The point defect Nb_Zn in Zn4SeS3 (P-43m) (chemically ordered alloy) was studied in DD-RSH-CAM, where its minimum Nb–S interatomic distance in charge state 0 equals 2.40 angstrom, its Nb off-site displacement, q = 0 equals 0.35 angstrom, its minimum Nb–S interatomic distance in charge state -1 equals 2.46 angstrom and its Nb off-site displacement, q = -1 equals 0.51 angstrom.